Compound & Space group & System & Method & Remark & Result \\
\hline
an adatom of As on free-standing monolayer 2H-WSe2 & - & - & HSE06 & the same atoms are lower as another defect; a charge is only barely stable; such values missed their lab check & (+1/0) donor level above the valence band 0.14 eV; donor ionization energy (+1/0) 1.94 eV; (+1/0) charge transition level relative to the vacuum level -5.33 eV; acceptor ionization energy (0/-1) 2.06 eV; (0/-1) acceptor level below the conduction band 0.02 eV; (0/-1) charge transition level relative to the vacuum level -3.42 eV \\
HNMe2 adsorbed on bare zinc-blende ZnS(110) & - & coverage 0.82 per nm², intact & r2SCAN+rVV10 & this method missed its lab check & adsorbate binding energy E$_b$ (more negative = stronger binding) -1.48 eV \\
Ni on Al sites at the (211) twin boundary in θ-CuAl$_2$ & - & Al substitutional site, 0.9 Å off the boundary plane, 1 solute/0.74 nm² & r²SCAN & not checked against measurements & segregation energy relative to a substitutional site in bulk CuAl$_2$ (negative = favorable segregation) -0.62 eV \\
amorphous Ga-Zn-O with Ga:Zn = 2:1 & - & Zn atom (neighbours O at 1.90, 1.98 and 2.04 Å; H at 1.72 Å; nearest metal Ga at 2.91 Å; 1.72 Å from the defect) at interstitial H (charge -1; as H on metal; nearest metals Zn at 1.7 Å, Zn at 1.7 Å, Ga at 2.5 Å, Ga at 3.1 Å and Ga at 3.3 Å) & r2SCAN ΔSCF & not checked against measurements; a learned potential made the glass; usually not the lowest form at this charge; includes a lasting rearrangement of the glass; without the cell's charged background, about 0.2 eV higher per unit of positive charge & zinc 2p core-level binding energy minus its mean value in the film without defects 0.13 eV \\
GaN & - & arsenic-arsenic pair (As$_{\mathrm{N}}$–As$_{\mathrm{N}}$), charge +1, spin 1/2, about Cs symmetry, nucleus: Ga with 3 N at 1.92 Å and 1 As at 2.34 Å, 2.34 Å from the atom with the most spin, mean of 2 alike & HSE06 & the isotropic part lacks core polarization & gallium-69 hyperfine parameter along the principal axis of weakest coupling 81.0 MHz; gallium-69 hyperfine parameter along the principal axis of second-strongest coupling 82.1 MHz; principal value of A(⁶⁹Ga) with the greatest magnitude 161 MHz \\
CN$_4$Si$_2$ & Aea2 & potassium interstitial defect, μ$_i$ = μ$_i$(pure element) for every species & r2SCAN with HSE06 band edges & a lower state may be missing; not checked against measurements & formation energy with the Fermi level at midgap -0.98 eV; preferred defect charge q with the electron chemical potential at mid-gap 1 e \\
a Ge dangling bond (backed by two Si and one Ge) near the interface of SiO2 on relaxed Si0.75Ge0.25(001) & - & 0.9 Å into the Si0.75Ge0.25 from interface 1, total charge 0, reaction: Ge• + HF → Ge-F + H & RPBE + transition-state theory with a kT/h prefactor & one path at one site in one model; the released atom ends up bonded, not free; not checked against measurements & log10(k$_f$/s⁻¹) with zero-point energy correction at 125 °C -0.2; log10(k$_f$/s⁻¹) with zero-point energy correction at 400 °C 5.4 \\
Ir & Fm$\bar{3}$m & [001] step on the (110) surface, no reconstruction, monolayer-high, from the (320) vicinal surface with 6.8 Å wide terraces & PBEsol & - & reduction in step energy per period due to relaxation 51 meV; excess broken bonds over the flat terrace per repeat unit of the step edge (bond length ≤ 3.25 Å) 1; period along the step edge 3.84 angstrom; step height h 1.36 angstrom \\
the gas-phase ligand exchange ReF6 + AlI3 → ReF5I + AlFI2 & - & - & ωB97M-V//ωB97X-D3(BJ) & not checked against measurements; strong spin-orbit coupling is left out & heat of reaction ΔH at 298 K -15.2 kJ mol⁻¹; Gibbs free energy of the products relative to the reactants at 100 °C and 1 bar -21.9 kJ mol⁻¹; Gibbs free energy of the products relative to the reactants at 200 °C and 1 bar -24.0 kJ mol⁻¹; Gibbs free energy of the products relative to the reactants at 300 °C and 1 bar -26.2 kJ mol⁻¹; Gibbs free energy of the products relative to the reactants at 400 °C and 1 bar -28.5 kJ mol⁻¹ \\
6-atom Ag cluster on the bare RuAl(110) surface & - & energetically preferred 3D or upright adsorption geometry & PBEsol & - & smallest Ag-Ag separation within the cluster 2.72 angstrom; distance to the nearest surface Al atom 2.60 angstrom; Bader charge transfer from the cluster to the support (positive when the cluster loses electrons) -0.92 e; total Hirshfeld spin moment of the cluster 0.0 Bohr magnetons; cluster–substrate binding energy excluding the relaxation of the detached cluster (positive = bound) 8.60 eV \\
TeZn & - & - & PBEsol & - & radial distance R of the 4 nearest Zn atoms from Te 2.63 angstrom; spring constant along the Te–Zn axis for each of the 4 nearest Zn atoms 3.7 eV/Å² \\
NV$_2$ & P$\bar{3}$1m & beryllium replacing nitrogen, lowest-energy inequivalent site, rich limits bounded by the elemental phases or spontaneous vacancy formation, competing compounds not considered & optB86b-vdW on r2SCAN geometries & not checked against measurements & dissolution energy of Be from bulk Be (V-rich) 1.55 eV; dissolution energy of Be from bulk Be (N-rich) 4.83 eV \\
the aqueous cleavage of the Ge-H bond of Ge(GeH3)3-H (a cluster model of germanium) by NH2O⁻ & - & 3 further explicit waters, etchant at 1 mol/L, direct path with no adduct & LC-ωPBE-D3(BJ)/SMD//B3LYP-D4 & this method missed its lab check; ωB97M-V's barriers for Ge and SiGe are far above those from measured etch rates & ΔG‡(25 °C, largest rise from reactants or any earlier minimum) 126.4 kJ mol⁻¹; log10 k (Eyring, per bond, k in s⁻¹, 25 °C, 1 M etchant) -9.3 \\
GaP & - & antimony interstitial defect, in the most stable geometry along its diffusion pathway & HSE06 & a rival form or path lies close; not checked against measurements & lowest principal elastic dipole moment at charge -1 and E$_F$ = E$_v$ (positive sign: defect expands the lattice) 15.6 eV; median eigenvalue of P$_{ij}$ for q = -1 and E$_F$ = E$_v$ (positive = lattice expansion) 18.5 eV; maximum principal elastic dipole, charge -1, E$_F$ − E$_{VBM}$ = 0 (positive for expansion) 26.4 eV \\
bilayer of GaSe-type Ga2SeTe (Se-Ga-Ga-Te from the bottom) in AbbA BccB stacking & - & stacking listed bottom to top, anions in uppercase & r2SCAN+rVV10 & not checked against measurements & VB edge position at Γ relative to E$_{vac}$ on the upper side -5.065 eV; fraction of the VBM probability density in layer 1 from the bottom 100 %; fraction of the VBM probability density in layer 2 from the bottom 0.00 %; CBM energy at the Γ point referenced to the top-surface vacuum level -3.696 eV; proportion of the conduction-band-edge state localised in layer 1 from the bottom 18 %; proportion of the conduction-band-edge state localised in layer 2 from the bottom 82 % \\
bare α-Al2O3(1-102) & - & ordered monolayer of the alcohol C18H38O (R-OH → RO* + H*, R = octadecyl, H* on a surface anion) & BEEF-vdW on rev-vdW-DF2 geometries & not checked against measurements; a small difference, which magnifies errors & ΔE per added molecule (2.74 → 4.11 molecules/nm², ΔE < 0 favorable) -2.5 eV \\
NiSi & Pnma & one added atom of phosphorus, on a Si site, having kicked out the Si atom & r²SCAN & another form has nearly the same energy & off-site displacement of P relative to the nearest Si site of the defect-free lattice 0.25 angstrom \\
rhombohedral BaO$_3$Ti & R3m & zinc interstitial defect & DD-RSH-CAM & a lower state may be missing; this method missed its lab check & (+2/+1) double donor level above the valence band 3.71 eV; (+2/+1) double donor level below the conduction band 1.48 eV \\
β-ZrF4(100) & - & ligand transfer F* + SiFCl3 → Cl* + SiF2Cl2, which hands Cl to a top Zr atom (originally bonded to 6 F), 1.54 nm² cell & r2SCAN+rVV10 & not checked against measurements & binding energy of the reactant on the surface before reaction (negative if bound) -0.74 eV; reaction energy before product desorption, relative to the separated reactants -0.67 eV; ΔE (separated reactants → separated products, most stable surface structure found) -0.30 eV \\
Pb on N's site in free-standing monolayer h-BN & - & - & HSE06 & such values missed their lab check & (+2/+1) double donor level above the valence band -1.36 eV; (+2/+1) charge transition level relative to the vacuum level -7.93 eV; (+1/0) donor level above the valence band 1.64 eV; (+1/0) charge transition level relative to the vacuum level -4.93 eV; acceptor ionization energy (0/-1) 3.97 eV; (0/-1) charge transition level relative to the vacuum level -2.60 eV \\
GaEt3 adsorbed on hydroxylated monoclinic HfO2(001), with 7.6 bridging OH per nm² & - & coverage 0.95 per nm², intact & r2SCAN+rVV10 & not checked against measurements & adsorbate binding energy E$_b$ (more negative = stronger binding) -1.41 eV \\
HBr adsorbed on hydroxylated MgO(111), with 13.1 bridging OH per nm² & - & coverage 1.09 per nm², intact & r2SCAN+rVV10 & not checked against measurements; at best metastable, as a reacted form is lower in r2SCAN+rVV10 & adsorbate binding energy E$_b$ (more negative = stronger binding) -0.20 eV \\
AlN & - & aluminum antisite on the nitrogen site, total spin moment of 1 μB in the +3 charge state and 0 μB in the +2 charge state, with a metastable structure in the +2 charge state & DD-r2SCAN & one charge is never the lowest (negative U) & (+3/+2) triple donor level above the valence band 3.11 eV; (+3/+2) triple donor level below the conduction band 3.54 eV \\
clean (110) surface of molybdenum & - & band of the symmetric Ru-C stretch of CH bonded to two C and Ru (mixed with the symmetric Mo-Ru stretch of Ru bonded to five C and four Mo; one mode per cell) at the reacting site after the step RuCp2 → Ru(C5H5)* + C5H5*, 1.1 nm² surface cell & r2SCAN+rVV10 & such values missed their lab check in r2SCAN+rVV10; the product may have lower forms & harmonic vibrational frequency 309 cm^-1; harmonic wavenumber with deuterium substituted for hydrogen 304 cm^-1 \\
amorphous InGaZnO_x (In/Ga/Zn molar ratio 1/4/1) & - & O atom (bonded to 3 Ga; 2.84 Å from the defect) at an O vacancy holding one H (charge -1; as H on metal; the missing O was bonded to 1 In, 2 Ga and 1 Zn; nearest metals Ga at 1.7 Å, Zn at 2.1 Å, In at 2.3 Å, Ga at 2.6 Å and Ga at 3.4 Å) & r²SCAN & not checked against measurements; a learned potential made the glass; metals trap two of the electrons, and in HSE06 such forms are almost never as stable as charge +1; includes a lasting rearrangement of the glass; without the cell's charged background, about 0.2 eV higher per unit of positive charge; with the core hole its sign may differ & initial-state O 1s core-level binding energy shift relative to the O average in the defect-free film 0.32 eV; O 1s binding energy shift in the initial-state approximation, relative to the same atom without the defect 0.24 eV \\
gaseous La(NMe2)2(OH) & - & name: bis(dimethylamido)(hydroxo)lanthanum & binary-encounter-Bethe (BEB) theory on G0W0 levels//ωB97X-D3(BJ) & not checked against measurements & total electron ionization (EI) cross-section maximum 26.6 Å²; incident electron energy at maximum ionization cross section 72 eV \\
amorphous In-Ga oxide (In:Ga = 1:2) & - & O atom (bonded to 1 In and 3 Ga; 2.75 Å from the defect) at an O vacancy holding two H (charge +2; as one H on metal and a hydroxyl; the missing O was bonded to 2 In and 1 Ga; nearest metals Ga at 1.9 Å, In at 2.7 Å, Ga at 3.0 Å, Ga at 3.2 Å and In at 3.4 Å) & LAK on r2SCAN geometries & such values missed their lab check; a learned potential made the glass & ¹⁷O C_Q 1.98 MHz \\
reaction of H$_2$O$_2$ with SiH$_2$(OH)(SiH$_3$) in water to give H$_2$O and SiH(OH)$_2$(SiH$_3$) & - & 1 M in pure H2O, no dissociation, no explicit solvent waters & PBE0-D3(BJ)/SMD//B3LYP-D4 & checked against only a few measurements & ΔG at 25 °C -428.8 kJ mol⁻¹ \\
clean TiO$_2$ anatase (101) & - & ordered monolayer of the phosphonic acid C11H23O3P (R-PO(OH)2 → RPO3H* + H*, R = undec-10-enyl, H* on a surface anion) & BEEF-vdW on rev-vdW-DF2 geometries & not checked against measurements; a small difference, which magnifies errors; at one density or more, protons moved, so the layer isn't quite the equation's product & ΔE per added molecule (3.45 → 5.17 molecules/nm², ΔE < 0 favorable) -1.0 eV \\
ordered Hf$_{0.5}$Zr$_{0.5}$O$_2$ & Pc & yttrium-gallium pair (Y$_{\mathrm{Zr}}$–Ga$_{\mathrm{Hf}}$), polar orthorhombic phase, Hf and Zr in alternate (001) planes, charge -1, spin 1/2, about C1 symmetry, nucleus: Ga with 6 O at 1.98 to 2.06 Å, part of the defect, 2.0 Å from the atom with the most spin & r2SCAN on HSE06 geometries & this charge is never the stable one & nuclear quadrupole coupling constant (NQCC) of gallium-69 11.7 MHz; net unpaired spin inside the atomic Voronoi polyhedron -0.009 electrons \\
monoclinic O$_2$Zr & P2$_1$/c & silicon-nitrogen pair (Si$_{\mathrm{Zr}}$–N$_{\mathrm{O}}$), charge +2, spin 1/2, on the O site with 3 Zr at a mean 2.09 Å, about C1 symmetry, nucleus: N with 1 O at 1.36 Å, 1 Si at 1.84 Å and 1 Zr at 2.24 Å, part of the defect and with the most spin & r2SCAN on HSE06 geometries & in a test radical the isotropic part was over 25% off the all-electron value & ¹⁴N isotropic hyperfine coupling constant 60.6 MHz; dipolar hyperfine coupling T of ¹⁴N (A∥ = A$_{iso}$ + 2T) 41.2 MHz \\
ZnO:Bi (P63mc, [Bi] = 1.2×10²¹ cm⁻³, 2.78% of Zn sites) & - & neutral dopants arranged periodically, fixed undoped r2SCAN cell, without spin-orbit interaction & r²SCAN & the same calculation in HSE06 missed its lab check & ΔE$_{BM}$ (pristine host, rigid-band model, equal electron density) 1.353 eV; optical effective mass m*$_{opt}$ from rigidly filling the undoped host's conduction band with as many electrons 0.470 mₑ; bare plasma energy for the same number of electrons in the rigid bands of the undoped host 1.86 eV \\